formula	symmetry	theory	remark	result
AgHgAsO4	I-4	r2SCAN	-	directionally averaged hole effective mass (harmonic mean) 2.349 m_0
orthorhombic GaBiO4	#65	mBJ	doubtful	directionally averaged hole effective mass (harmonic mean) 1.833 m_0
hexagonal La2YScO6	#187	PBEsol	-	directionally averaged hole effective mass (harmonic mean) 1.533 m_0; Hill-averaged shear modulus GH 36.72 GPa; Young's modulus (Voigt–Reuss–Hill average) 99.17 GPa; elastic constant C11 145.0 GPa; elastic constant C12 95.73 GPa; elastic constant C13 52.03 GPa
rhombohedral BaSr2In3Sn3H3	#146	PBEsol	-	directionally averaged hole effective mass (harmonic mean) 0.088 m_0; Hill-averaged shear modulus GH 27.27 GPa; Young's modulus (Voigt–Reuss–Hill average) 66.28 GPa; highest zone-center phonon frequency of the computed cell 1082 cm⁻¹; alloy formation enthalpy from the P3m1 parent compounds BaInSnH and SrInSnH -0.067 meV/atom; VRH Poisson's ratio 0.215